ZnWN₂ (space group P6̄m2), NSP calculation
functional: HSE06 hybrid DFT
computed energy gap: 0.00 eV

tantalum borate (space group I4₁/amd)
functional: r2SCAN meta-GGA
ΔHf: -2.93 eV/atom

InGa₂AlSb₄ (space group I4̄2m)
functional: r2SCAN+rVV10
rigidity modulus: 30 GPa
E-modulus: 76 GPa

CuHg₂CdGaTe₅ (space group C222₁)
functional: HSE06 hybrid DFT
computed Eg (direct): 0.76 eV